Calculated properties

Zr on Nb's site in B-Nb2O5 (C2/c) was studied in HSE (remark: this charge state isn't settled), where its shortest Zr–O separation, defect charge +1 equals 1.95 Å, its Zr displacement from the ideal lattice site, charge state +1 equals 0.21 Å, its shortest Zr–O separation, defect charge -1 equals 1.93 Å and its Zr displacement from the ideal lattice site, charge state -1 equals 0.03 Å. Zr on Hf's site in monoclinic HfO2 (P21/c) was studied in r²SCAN, where its shortest Zr–O separation, defect charge -1 equals 2.10 Å, its Zr displacement from the ideal lattice site, charge state -1 equals 0.05 Å, its shortest Zr–O separation, defect charge -2 equals 2.11 Å and its Zr displacement from the ideal lattice site, charge state -2 equals 0.15 Å. Within DD-RSH-CAM, lithium-site zirconium in ferroelectric NbLiO₃ (R3c, #161) (remark: this charge state isn't settled) is found to have a shortest Zr–O separation, defect charge +3 of 2.03 Å, a Zr displacement from the ideal lattice site, charge state +3 of 0.06 Å, a shortest Zr–O separation, defect charge +2 of 2.02 Å and a Zr displacement from the ideal lattice site, charge state +2 of 0.04 Å.